With DFT-r2SCAN, we obtain for the Σ11 (441)/(-2-25)[1-10] asymmetric tilt grain boundary in bcc Ta (remark: not checked against measurements; may depend on the cell's size) a work of separation to the crystal's plain, relaxed faces of 4.24 J/m². Calculations on the Σ59 (7-13)[11-2] symmetric tilt grain boundary in diamond-cubic Si with DFT-r2SCAN (remark: not checked against measurements) yield a work of separation to the crystal's plain, relaxed faces of 2.47 J/m² and a work of cleaving the perfect crystal on the boundary's planes of 3.25 J/m². With DFT-r2SCAN, we obtain for Al (fcc) Σ=3 asymmetric tilt boundary, GB planes (11 11 -1)/(115), rotation axis [1-10] (remark: not checked against measurements) a work of separation to the crystal's plain, relaxed faces of 1.85 J/m² and a work of cleaving the perfect crystal on the boundary's planes of 2.24 J/m². Calculations on the Σ29(520) symmetric tilt grain boundary about the [001] axis in fcc Au with DFT-r2SCAN (remark: not checked against measurements; may depend on the cell's size) yield a work of separation to the crystal's plain, relaxed faces of 1.78 J/m².